Calculated properties

formula & space group & case & theory & remark & result \\
\hline
product complex for the gas-phase ligand-exchange reaction HfI$_{4}$ + Ga(CH$_{3}$)$_{3}$ → Hf(CH$_{3}$)I$_{3}$ + Ga(CH$_{3}$)$_{2}$I & - & spin multiplicity 1 & ωB97M-V//ωB97X-D3(BJ) & not checked against measurements & enthalpy at 298 K with respect to the infinitely separated reactants -52.3 kJ/mol \\
MoP & P-6m2 & K on Mo's site & r2SCAN & not checked against measurements & dissolution energy of K with elemental bulk K and Mo as reference states 5.31 eV \\
an extra Ti atom in amorphous Ta40W35Si25 & - & relaxed from the largest voids, mean over sites & r2SCAN & this method missed its lab check; a learned potential made the glass; other atoms move most in some hops; the glass settled further at some sites; single hops understate the barrier to diffusion & energy barrier of the most facile single hop 1.17 eV; solution energy at the easiest hop's saddle against bulk Ti 1.85 eV \\
gas-phase ion-pair formation e⁻ + BCl2(iPr-amd) → BCl(iPr-amd)⁺ + Cl⁻ + e⁻ & - & iPr-amd: N,N'-diisopropylacetamidinato & B2GP-PLYP-D3(BJ)//ωB97X-D3(BJ) & not checked against measurements & thermochemical threshold at 0 K 6.12 eV \\
carbon & Fd-3m & substitutional Si on the C site at the 90° Shockley partial dislocation, Burgers vector 1/6⟨112⟩, line along ⟨110⟩, glide plane (111), core structure: glide set, with the double-period reconstruction, one defect per 10.1 Å of line & r2SCAN & - & nearest-neighbor distance of Si at the dislocation core, charge state 0 1.75 Å; net atomic charge of Si at the dislocation core from Löwdin population analysis, charge state 0 1.19 e; distance of the lowest-energy site from the dislocation core centre, charge state 0 2.4 Å; excess Voronoi volume, in the undecorated dislocation core, of the lowest-energy site for defect charge 0 11.8 % \\
clean anatase-TiO$_{2}$(101) slab & - & C atom (bonded to H and 2 C; one of 2 alike) of intact adsorbed thiophene, θ = 0.86 nm⁻² & r2SCAN ΔSCF on r2SCAN+rVV10 geometries & its lab check passed, but had no case like this & C 1s core ionization energy (relative to the vacuum level of the surface with no adsorbate, calibrated using one experimental peak) 290.03 eV \\
clean Au(111) & - & ordered monolayer of the carboxylic acid C13H10O2 (R-COOH → RCOO* + ½ H2, R = biphenyl-4-yl) & BEEF-vdW on rev-vdW-DF2 geometries & not checked against measurements; without the herringbone reconstruction; a small difference, which magnifies errors & incremental reaction energy per added molecule (3.43 → 3.92 nm⁻², negative if exothermic) -0.6 eV; incremental reaction energy per added molecule (3.92 → 4.58 nm⁻², negative if exothermic) -0.4 eV \\
LiF(100) slab & - & ligand transfer F* + AlCl(CH3)2 → Cl* + AlF(CH3)2, which hands Cl to a top Li atom (originally bonded to 5 F), periodic surface cell, 1.18 nm² in area & r2SCAN+rVV10 & - & new chlorine–lithium bond length in the product 2.36 Å \\
otherwise H-covered Si(110) & - & band of the antisymmetric stretch of H bonded to B and Ge (one mode per cell) at the reacting site after the step B2H6(g) → BH3* + BH3(g) (at two bonded surface atoms (bare Ge and bare Ge)), 1.3 nm² cell & PBEsol & not checked against measurements; the product may have lower forms & out-of-plane IR intensity per cell 11 km/mol \\
thermal ALD of HfSi on Si-terminated HfSi(210) (axes b < c < a) from Hf(N(CH3)2)3Cp, then SiH4 & - & doses: 10 Pa for 2 s then 100 Pa for 10 s, with 5 s purges & a mean-field microkinetic model on optB88-vdW//rev-vdW-DF2 (worse than guessing on published processes) & this model missed its lab check; the model has no sink for the precursor's carbon, so any that stays limits growth; no growth of HfSi, with solid SiC favoured; that may be false, as this functional puts deposition too far uphill & net growth per cycle (GPC) of Hf at 100 °C 0.00 atoms/nm²; net growth per cycle (GPC) of Si at 100 °C 0.00 atoms/nm²; net growth per cycle (GPC) of Hf at 200 °C 0.00 atoms/nm²; net growth per cycle (GPC) of Si at 200 °C 0.00 atoms/nm²; net growth per cycle (GPC) of Hf at 300 °C 0.00 atoms/nm²; net growth per cycle (GPC) of Si at 300 °C 0.00 atoms/nm² \\
bare (100)-oriented germanium surface with asymmetric dimers in a primitive (2×2) pattern & - & surface Ge atom (bonded to H and 3 Ge; 0.4 Å below the adsorbate-free surface's top heavy atom) beside reacted HI (split into I (on Ge) and H (on Ge)), θ = 0.78 nm⁻² & r2SCAN on r2SCAN+rVV10 geometries & other products may be lower & atoms-in-molecules (AIM) charge on Ge in the ground state 0.33 e; atoms-in-molecules (AIM) charge on Ge with the core vacancy present and its charge counted 0.02 e \\
amorphous In-Zn-O with In:Zn = 1:3 & - & O atom (bonded to 1 In and 2 Zn; 2.77 Å from the defect) at interstitial H (charge -1; as a hydroxyl; nearest metals In at 2.4 Å, In at 2.5 Å, Zn at 2.6 Å, Zn at 2.8 Å and In at 3.0 Å) & LAK on r2SCAN geometries & such values missed their lab check; a learned potential made the glass; it may ionize in a larger cell; metals trap two of the electrons, and in HSE06 such forms are almost never as stable as charge +1 & NQCC C_Q for ¹⁷O -2.40 MHz \\
reaction Rh(acac)(cod)* → Rh(CH3C(O)CHC(CH2)O)(cod)* + H* on Rh(111) precovered with 4.5 C2H5 per nm² & - & 1.57 nm² cell, acac: acetylacetonate, cod: 1,5-cyclooctadiene & harmonic transition-state theory on rev-vdW-DF2 & this method missed its lab check on clean surfaces' barriers; may be too fast, as any rise to the separated fragments isn't counted & log10 k$_{f}$(200 °C) in s⁻¹ 3.5; log10 k$_{f}$(300 °C) in s⁻¹ 5.1; log10 k$_{f}$(400 °C) in s⁻¹ 6.2; log10 of the reactive sticking coefficient at 300 °C, neglecting site blocking by the layer -6.8 \\
zinc on the hafnium site near the interface of a-HfO$_{2}$ on a-InGa$_{3}$Zn$_{2}$O$_{8}$ & - & d = 0.1 Å from interface 1 into a-InGa$_{3}$Zn$_{2}$O$_{8}$, local coordination 6 × O & HSE06 & one site in one model & total spin magnetic moment (q = +1) 1 μB; shortest bond distance from the Zn atom, to a neighbouring O, charge state +1 2.010 Å; IAO charge of the Zn atom, charge state +1 1.50 e; Hirshfeld spin population of the most spin-polarized atom, O, charge state +1 0.56 μB \\
reaction Al(CH3CH(CH2)CH3)(acac)* → Al(CH3CH(CH2)CH3)* + acac* on Al/Cu-terminated η2-CuAl(001) (axes b < c < a) & - & acac: acetylacetonate & RPBE//rev-vdW-DF2 & this method puts whole depositions too far uphill & reaction energy with each species adsorbed separately 0.57 eV \\
amorphous In2O3 & - & O atom (bonded to 4 In; 2.54 Å from the defect) at an O vacancy (charge +2; the missing O was bonded to 4 In; nearest metals In at 2.2 Å, In at 2.6 Å, In at 2.7 Å, In at 2.8 Å and In at 3.6 Å) & HSE06 on r2SCAN geometries & such values missed their lab check; a learned potential made the glass; includes a lasting rearrangement of the glass & NQCC C_Q for ¹⁷O -1.92 MHz \\
α-quartz SiO2 & P3221 & Re on Si's site, charge +1, spin 1, about C2 symmetry, nucleus: O with 2 Si at 1.60 to 1.62 Å, 3.99 Å from the atom with the most spin, mean of 2 alike & HSE06 & - & ¹⁷O A$_{iso}$ -0.39 MHz; ¹⁷O anisotropic HFCC A$_{aniso}$ (A∥ = A$_{iso}$ + 2A_aniso) -0.34 MHz; ¹⁷O C$_{Q}$ -5.42 MHz; η$_{Q}$ 0.25; Voronoi spin population of the atom 0.002 electrons; integrated p spin density inside the atomic PAW sphere 0.002 electrons \\
ordered Hf$_{0.5}$Zr$_{0.5}$O$_{2}$ & Pc & Sc$_{\mathrm{Hf}}$ defect, ferroelectric orthorhombic phase with alternating (001) planes of Hf and Zr, q = 0, S = 1/2, near-C1 symmetry & r2SCAN on HSE06 geometries & a lower, rearranged state exists & total spin population on the Hf atoms -0.01 electrons; total spin population on the O atoms 1.04 electrons; total spin population on the Sc atoms -0.01 electrons; total spin population on the Zr atoms -0.02 electrons \\
monoclinic hafnium dioxide & P2$_{1}$/c & (C$_{\mathrm{O}}$–Y$_{\mathrm{Hf}}$) defect complex, charge 0, spin 1/2, on the O site with 3 Hf at a mean 2.08 Å, about C1 symmetry, nucleus: Y with 6 O at 2.16 to 2.35 Å and 1 C at 2.83 Å, part of the defect, 2.83 Å from the atom with the most spin & PBEsol on HSE06 geometries & the isotropic part lacks core polarization & A$_{iso}$(⁸⁹Y) 1.44 MHz; A$_{dip}$(⁸⁹Y) (A∥ = A$_{iso}$ + 2A_dip) -0.20 MHz \\
interstitial O at the Σ5 (310)[001] symmetric tilt grain boundary in θ-CuAl2 & - & GB solute coverage = 1.1 atoms nm⁻² & LAK + Landauer transport & the same calculation in r2SCAN missed its lab check on pure metals' clean boundaries; may include another fault beside the boundary; may not be converged & excess specific resistance relative to the clean boundary 0.162 fΩ m²; RA product 0.686 fΩ m²; average electron reflection coefficient 38.4 %; G/A (Landauer) 0.5599 ×10¹⁵ S/m² \\
β-Si$_{3}$N$_{4}$(0001) surface terminated with 6.0 NH$_{2}$ and 6.0 NH per nm² & - & band of the antisymmetric deformation of CH3 bonded to C (mixed with the antisymmetric deformation of CH3 bonded to N; 12 modes per cell) at the reacting site after the step N-H* + Mo(NtBu)2(NMe2)2 → N-Mo(NtBu)2(NMe2)* + HNMe2, computational cell 1.5 nm² in area & rev-vdW-DF2 & not checked against measurements; the product may have lower forms & out-of-plane IR intensity per cell 7.2 km/mol \\
(Mg, Si) co-doped layered hexagonal AlN with 16.7% Mg and 16.7% Si on the cation sites, layers held flat & - & in-plane lattice fixed to that of wurtzite (0001) at -1% biaxial strain, one Al$_{32}$Mg$_{8}$Si$_{8}$N$_{48}$ special quasirandom structure & r2SCAN+rVV10 & not checked against measurements & ΔE relative to the wurtzite film 505.0 meV per formula unit \\
the gas-phase dissociative electron attachment e⁻ + VH(OEt)3 → V(OEt)3⁻ + H & - & - & B2GP-PLYP-D3(BJ)//ωB97X-D3(BJ) & not checked against measurements & thermochemical threshold at 0 K 1.55 eV \\
SrVO$_{3}$(001)/BaTiO$_{3}$(001)/SrRuO$_{3}$(001) stack, listed top to bottom, with both electrodes SrO-terminated and tetragonal P4mm BaTiO$_{3}$, short-circuited & - & 17 cation planes thick, ending in TiO2, cubic perovskite SrRuO3 and cubic perovskite SrVO3 strained to fit the film, abrupt single-domain model, polarized away from the top interface, reached by spontaneous reversal from the opposite polarity, at the interface that the polarization points away from & r2SCAN+rVV10 & not checked against measurements & areal density of contacts between titanium in the film and strontium in the electrode 25.4 per nm²; minimum d(Ti–Sr) across the interface (film Ti, electrode Sr) 3.41 Å; average length of interfacial contacts between Ti atoms of the film and Sr atoms of the electrode 3.41 Å; areal density of contacts between barium in the film and strontium in the electrode 6.4 per nm²; minimum d(Ba–Sr) across the interface (film Ba, electrode Sr) 3.92 Å; average length of interfacial contacts between Ba atoms of the film and Sr atoms of the electrode 3.92 Å \\